Crystal  Symmetry  Functional  Result
Mg2Ge2AsP3  C2  r2SCAN meta-GGA  heat of formation -0.39 eV per atom
La2ZrO5  Pnma  HSE06 hybrid DFT  calculated band gap 5.60 eV